Computed values

Compound	Symmetry	Case	Functional	Isotropic ¹¹B hyperfine coupling constant [MHz]	Axial part b of the boron-11 hyperfine tensor (where A∥ = a + 2b) [MHz]	¹¹B nuclear quadrupole coupling eQV_zz/h [MHz]	Spin density integrated over the atom's Voronoi cell [electrons]
h-BN	P63/mmc	C on B's site next to Mg on B's site, at the measured lattice, charge +1, spin 1/2, about C1 symmetry, nucleus: B with 3 N at 1.42 to 1.44 Å, 1.42 Å from the atom with the most spin	DD-PBE0 on HSE06 geometries	-16.1	3.69	3.77	-0.001